formula & space group & system & functional & remark & result \\
\hline
RuBiSe & P21/c & - & GGA-PBEsol & - & formation energy -0.27 eV/atom \\
CuAg2C3N3Se2S & Cm & - & r²SCAN & - & mean electronic relative permittivity 3.815; long-wavelength refractive index (mean over directions) 1.953 \\
CaTaNO2 & P4mm & - & SCAN & doubtful & hole mass (harmonic mean over directions) 0.781 m_e \\
BaSrFeTaO6 & F-43m & - & r²SCAN & not the ground state & magnetic moment 0.50 μB/atom \\
GaNbO4 & F-43m & - & WC & - & electron effective mass 3.32 m_e \\
CsRbOsO2F4 & Cm & - & GGA-PBEsol & doubtful & electron effective mass 3.99 m_e \\
δ′-niobium nitride & - & +0.75% [1-100] uniaxial strain & PBEsol+DMFT & - & largest lasting moment of a d shell in the paramagnet 0.032 μB; largest instantaneous moment of a d shell 1.566 μB; mass enhancement of the quasiparticles 1.075 \\
SnGe3Si8 & P3m1 & - & rev-vdW-DF2 & doubtful: it includes the strain energy of another functional's geometry & formation energy 0.07 eV/atom \\
PbZn3STe3 & R3m & - & MACE-MPA-0 (machine-learned potential) & - & elastic constant C11 56.53 GPa; elastic constant C12 30.33 GPa; elastic constant C13 24.16 GPa; elastic constant C33 75.31 GPa; elastic constant C44 -4.13 GPa \\
CSi4 & C2/m & - & GGA-PBEsol & - & density of states within about 0.2 eV of the Fermi level 0.093 states/eV per atom \\
AuBPAs & Pmm2 & - & PET-OMat-S (machine-learned potential) & - & lowest optical phonon at the zone centre (negative if imaginary) 102.0 cm⁻¹ \\
LaTi2Ga4 & I4/mmm & - & HSE & - & density of states within about 0.2 eV of the Fermi level 0.551 states/eV per atom \\
V2MoAl & Ama2 & - & PET-MAD-S 1.6 (machine-learned potential) & - & formation energy -0.24 eV/atom \\
LiZrPtGa & F-43m & - & DD-PBE0 & - & calculated band gap 1.63 eV \\
Mn2Ga2Ge & P-3m1 & - & TM & doubtful: the cell isn't fully relaxed & magnetic moment 0.81 μB/atom \\
LiFeF6 & R-3 & under +1.8% shear between [0001] and [11-20] & r²SCAN & without LO-TO splitting & highest zone-center phonon 680 cm-1 \\
TiPtAl5 & P4/mmm & - & GGA-PBEsol & - & calculated band gap 0.00 eV \\
Ba2PdCuP2 & P-6m2 & - & GGA-PBEsol & - & lowest optical phonon at the zone centre (negative if imaginary) 67.85 cm⁻¹; resistivity from phonons at 300 K (in the basal plane) 19.50 μΩ cm; resistivity from phonons at 300 K (along c) 6174 μΩ cm; electron-phonon coupling constant λ 0.270; electrons' mean free path at 300 K 11.09 nm \\
LaSrMgIn & F-43m & - & r2SCAN+rVV10 & doubtful: it includes the strain energy of another functional's geometry & formation energy -0.36 eV/atom \\
In2ZnZrN4 & Pm & - & HSE & - & calculated smallest direct gap 1.709 eV; hole mass (harmonic mean over directions) 0.502 m_e \\
TaIr5 & Cmmm & biaxial ε∥ = +0.75%, (001) plane & LDA (VWN) & - & density of states within about 0.2 eV of the Fermi level 0.631 states/eV per atom \\
Pb4S2SeTe & I-42m & - & r²SCAN & - & hole mass (harmonic mean over directions) 0.559 m_e \\
Sr4HfGe3O12 & P-1 & - & GGA-PBEsol & - & density 6.693 g/cm³; mean distance to the nearest neighbour 2.037 Å; lattice constant a 5.466 Å; lattice constant b 5.467 Å; lattice constant c 7.794 Å; mean distance from the Sr site to its 8 nearest neighbours 2.674 Å \\
SnSi6C & P3m1 & - & HSE & - & volume 19.1 Å³/atom \\